At the optB88-vdW//rev-vdW-DF2 level, the reaction TiCpCl3* + Si* → TiCpCl2* + SiCl* on Si/Ti-terminated C54-TiSi2(131) (axes a < b < c) (remark: the same calculation in rev-vdW-DF2 missed its lab check; the barrier may be too low, as DFT didn't follow the whole path) shows a reaction barrier referenced to the separately adsorbed reactants of 0.65 eV.
At the optB88-vdW//rev-vdW-DF2 level, the NiCl<sub>2</sub> + Zn → NiCl + ZnCl reaction with all species adsorbed on Ni(111) (remark: the same calculation in rev-vdW-DF2 missed its lab check; close to its periodic image, so may depend on the cell's size) shows a reaction barrier referenced to the separately adsorbed reactants of 0.47 eV.
According to RPBE//rev-vdW-DF2, HCOOH* + F* → HCOO* + HF* on Rh(111) (9.9 F/nm² precoverage) (1.01 nm² surface supercell) (remark: only an estimate, as no saddle converged) has a reaction barrier referenced to the separately adsorbed reactants of 0.70 eV.
At the rev-vdW-DF2 level, MoCl<sub>4</sub>* + Al* → MoCl<sub>3</sub>* + AlCl* on Mo(321) (5.4 Al/nm² precoverage) (1.11 nm² surface supercell) (remark: this method missed its lab check on clean surfaces' barriers; it may split as it lands; only an estimate, as no saddle converged) shows a reaction barrier referenced to the separately adsorbed reactants of 0.70 eV.